Computed values

Q: What does vdW-DF-cx give for the CaF4Zn(010) surface (space group Cmmm, no. 65) (3.5 Å film)?
A: The surface formation energy is 0.82 J/m^2.

Q: What does PET-OMat-S (machine-learned potential) give for Pt2Ni3Cu (space group P2/m)?
A: The wavenumber of the lowest-lying optical phonon at the Brillouin zone centre (negative if imaginary) is 70.79 1/cm.

Q: What does PBE give for the Bi(W) defect in Mo3N4W (space group P-3m1, no. 164) (1 in 4) (remark: doubtful)?
A: The substitution energy E_sub is 5.07 eV.

Q: What does PBE+D3 give for the B1 OZn(110) surface (7.7 Å film)?
A: The work function φ is 5.04 eV.
Measurements on OZn (P63mc) find a work function of 4.6 eV.

Task: estimate the optB88-vdW result for the Al3N4Sc(010) surface (space group Cm, no. 8) (4.8 Å film) (remark: doubtful: it includes the strain energy of another functional's geometry).
Answer: surface formation energy 2.25 J/m^2

Task: estimate the PBEsol result for O6PbRuSrZr (space group I-4, no. 82).
Answer: formation energy from the elements -2.25 eV atom⁻¹

Task: estimate the r2SCAN+D4 result for Ga3InSSeTe2 (space group Cm, no. 8) (remark: doubtful: it includes the strain energy of another functional's geometry).
Answer: formation energy from the elements -0.49 eV atom⁻¹

Q: What does r2SCAN+D3(BJ) give for the Al3Cu2(10-11) surface (space group R-3m, no. 166) (9.8 Å film) (remark: doubtful: it includes the strain energy of another functional's geometry)?
A: The surface formation energy is 1.47 J/m^2.

Q: What does HSEsol give for the O3ScY(11-20) surface (space group P3m1, no. 156) (7.1 Å film)?
A: The ionization potential (IP) is 5.57 eV.

Task: estimate the HSE06 result for the C2Ca(001) surface (space group I4/mmm, no. 139) (6.3 Å film).
Answer: ionization potential (IP) 6.83 eV

Task: estimate the r2SCAN result for the Se(Te)^0 defect (site 3 of 7) in SeTe7W4 (space group Cm, no. 8) (24-atom cell, from the pure elements) (remark: doubtful: it includes the strain energy of another functional's geometry).
Answer: energy of formation -0.68 eV

Task: estimate the SCAN result for Li2NbO6Ta (space group R3, no. 146).
Answer: calculated largest gap near E_F 3.995 eV and calculated ε(lowest unoccupied) − ε(highest occupied) 3.995 eV

Task: estimate the MACE-MPA-0+D3(BJ) (machine-learned potential) result for Al4MgO8Zn (space group F-43m, no. 216).
Answer: formation energy from the elements -3.03 eV atom⁻¹

Q: What does HSE06@PBE give for the (11-20) surface of Zn2STe (space group P3m1) (4.0 Å film)?
A: The electron affinity (EA) is 2.63 eV.

Task: estimate the LDA result for the V(C)^0 defect (next to 3 Si and 1 Sn) in C4GeSi3Sn2 (space group P3m1, no. 156) (40-atom cell, from the pure elements) (remark: doubtful: it includes the strain energy of another functional's geometry).
Answer: energy of formation 1.12 eV

Q: What does PBEsol give for the C2TaTi(110) surface (space group P4/mmm, no. 123) (10.9 Å film)?
A: The DOS within ~0.2 eV of E_F is 0.321 states/eV per atom.

Task: estimate the HSE06 result for the GeN2Zn(11-20) surface (space group R3m, no. 160) (4.8 Å film).
Answer: electron affinity (EA) 4.90 eV

Task: estimate the HSE06@PBE result for the wurtzite AlN(10-10) surface (10.8 Å film).
Answer: calculated energy gap 3.96 eV
Experimentally, bulk AlN (2H, P63mc) has a band gap of 6.2 eV (300 K).

Task: estimate the LDA result for the P(i)^0 defect in zinc blende GaP (space group F-43m, no. 216) (32-atom cell, Ga-rich) (remark: doubtful: it includes the strain energy of another functional's geometry).
Answer: energy of formation 4.65 eV

Q: What does PBE give for InGa3As2Sb2 (space group Amm2)?
A: The lattice constant a is 4.302 Å, the length of lattice vector b is 8.631 Å and the c is 12.21 Å.

Task: estimate the PBEsol result for the Cu(Rh)^0 defect (site 2 of 2) in Cl2CuN2Rh2 (space group R3m, no. 160) (28-atom cell).
Answer: DOS within ~0.4 eV of E_F 0.502 states/eV per atom

Q: What does PBEsol give for the alpha-Ge(110) surface (10.0 Å film, hydrogen-capped)?
A: The E_surf with the bulk solid and H2 molecules as reference states is 0.377 J/m^2.

Q: What does LDA give for IMnSbSe2 (space group C2/m, no. 12)?
A: The formation energy from the elements is -0.42 eV atom⁻¹.

Q: What does r2SCAN give for the GeSnTe2(110) surface (space group P4/mmm, no. 123) (12.2 Å film) (remark: doubtful: it includes the strain energy of another functional's geometry)?
A: The surface formation energy is 0.12 J/m^2.

Task: estimate the PBEsol result for the MgTe3(100) surface (space group P-421m, no. 113) (11.7 Å film) (remark: doubtful: the cells may differ in a second way, such as a distortion that only some of them made, so their differences needn't come from the stated change).
Answer: average nearest-neighbor distance ⟨d_NN⟩ 2.848 Å, slab thickness between the outermost nuclei 10.05 Å and minimum interatomic distance 2.803 Å

Q: What does PBE+D4 give for the orthorhombic InS(001) surface (3.9 Å film) (remark: doubtful: it includes the strain energy of another functional's geometry)?
A: The surface formation energy is 0.33 J/m^2.

Q: What does WC give for the Cu6Zn(11-20) surface (space group R-3m, no. 166) (3.8 Å film) (remark: doubtful: it includes the strain energy of another functional's geometry)?
A: The surface formation energy is 2.16 J/m^2.

Task: estimate the PBEsol result for Al2N5Sc2Y (space group C2/m, no. 12).
Answer: mean Sc–neighbor distance (6 nearest neighbors) 2.236 Å and mean Al–neighbor distance (6 nearest neighbors) 2.164 Å

Task: estimate the optB88-vdW result for the V(Sr)^0 defect in B6Sr (space group Pm-3m, no. 221) (56-atom cell, B-rich) (remark: doubtful: it includes the strain energy of another functional's geometry).
Answer: energy of formation 2.04 eV

Task: estimate the r2SCAN result for the Al5As4P(100) surface (space group Imm2, no. 44) (4.0 Å film).
Answer: ionization potential (IP) 5.98 eV

Q: What does PBEsol give for Ba2TiSnO6 (space group P4/mmm)?
A: The lattice constant a is 4.068 Å, the c is 8.097 Å, the density ρ is 6.659 g/cm^3, the average nearest-neighbor distance ⟨d_NN⟩ is 2.166 Å and the mean Ti–neighbor distance (6 nearest neighbors) is 2.005 Å.

Q: What does r2SCAN give for Al4MnNi3 (space group P4/mmm, no. 123)?
A: The DOS within ~0.4 eV of E_F is 0.438 states/eV per atom, the spin polarization near the Fermi level is -3.17 % and the maximum site-projected spin moment is 3.099 Bohr magnetons.